Calculated properties

(110) TaNbNi surface (Fmmm), 4.2 Å film by GGA-PBEsol -> workfunction 4.1 eV
MgP2H10O10 (P-1), Te_P defect, 1 in 4 by r²SCAN -> total magnetization of the cell 1 μB, maximum local spin moment 0.189 μB
(110) MgNb2Rh3 surface (P4/mmm), 4.1 Å film by HSE (remark: doubtful) -> density of states within about 0.2 eV of the Fermi energy 0.595 states/eV per atom
TiTaC2 (P2/m), W_Ti defect (site 2 of 2), 1 in 6 by SOGGA (remark: doubtful: it includes the strain energy of another functional's geometry) -> substitutional energy 2.0 eV